Calculated properties

DD-PBE0 on HSE06 geometries gives Ag on Si's site in 3C-SiC in F-43m (3C polytype, charge +1, spin 1, about C3v symmetry, nucleus: C with 4 Si at 1.88 to 1.89 Å, 2.91 Å from the atom with the most spin, mean of 6 alike) an isotropic ¹³C hyperfine coupling a of 6.60 MHz, an axial ¹³C hyperfine coupling b (A∥ = a + 2b) of 2.31 MHz and a net spin on the atom (in its Voronoi cell) of 0.041 electrons.
hybrid DFT (HSE06) predicts that a technetium substitutional in C in Fd$\bar{3}$m (charge 0, spin 1/2, about D2d symmetry, nucleus: C with 4 C at 1.53 to 1.55 Å, 4.38 Å from the atom with the most spin, mean of 4 alike) has an isotropic ¹³C hyperfine coupling a of 1.00 MHz, an axial ¹³C hyperfine coupling b (A∥ = a + 2b) of 0.23 MHz and a net spin on the atom (in its Voronoi cell) of 0.000 electrons.